Calculations on the aqueous cleavage of the Si-Si bond of SiH2-SiH2 in the ring SiH2(SiH2)4 (a cluster model of amorphous silicon) by HF (3 further explicit waters, etchant at 1 mol/L, direct path with no adduct) with ωB97M-V/C-PCM//B3LYP-D4 (remark: this method missed its lab check) yield a Gibbs free energy of association of the separated reactants into the reactant complex at 25 °C of 30.2 kJ mol⁻¹, an activation free energy with respect to the isolated reactants at 25 °C (Si–Si scission with Si–F formation and 4 H transfers) of 115.5 kJ mol⁻¹ and a ΔG of the product complex vs. separated reactants (25 °C) of -57.4 kJ mol⁻¹.